Crystal  Space group  Theory  Average Bader charge of Rh [e]  Average Bader charge of Ir [e]  Average Bader charge of In [e]
Rh5IrIn6  P2/m  r2SCAN  -0.67  -1.03  0.73